When a two-dimensional structure of Sn2SeTe (biaxial in-plane strain ε = -2.4%) is calculated with HSE12, the ionization energy is 3.9 eV.